First-principles data

| Compound | Space group | Case | Method | Remark | Result |
|---|---|---|---|---|---|
| TaAs₂ | P6₄22 | - | LDA (VWN) | doubtful | average DOS within approximately ±0.2 eV of the Fermi level 0.507 states/eV per atom |
| MgBePb2P4 | I-4 | - | PET-OMAD-S (machine-learned potential) | - | mean atomic volume 23.2 Å³ per atom |
| Zr2Fe2Al | Immm | +3% uniaxial strain along [100] | v2-sregTM | - | average DOS within approximately ±0.2 eV of the Fermi level 0.698 states/eV per atom |
| SrPdNiZn | R3m | - | r2SCAN | doubtful | intrinsic resistivity at 300 K 16.8 uOhm cm |